Calculated properties

We ran r2SCAN+rVV10 on the reaction Si-O + H2S → Si-SH + H-O of one molecule with one Si-O bond in Si22C22O33H66 model of organosilicate glass (SiCOH) with a methyl-to-silicon ratio of 1 (post-reaction configuration for one bond chosen for a low-lying saddle point, originally 1.64 Å long, with target Si attached to 3 O and 1 C and departing O to 2 Si at 127° relative to the bond) (remark: the glass is a bond-switching model) and found that its q_Bader(attacked Si) is 3.02 e, its Bader charge of the leaving oxygen is -1.48 e, its QTAIM charge of the molecule's S atom is -0.69 e and its Bader charge q(H) of the transferred atom is 0.62 e.

We ran r2SCAN+rVV10 on the reaction Si-Si + NH3 → Si-NH2 + H-Si of one molecule with one Si-Si bond in a-SiO_x with x = 1.75 (simulation cell: Si40O70) (at one 2.31 Å bond picked as typical, with the attacked Si bonded to 3 O and 1 Si, and the leaving Si to 3 O and 1 Si at angles of 104°, 112° and 113° to the bond, before the molecule comes) (remark: the glass is a bond-switching model) and found that its q_Bader(attacked Si) is 2.48 e and its Bader charge of the leaving silicon is 2.61 e.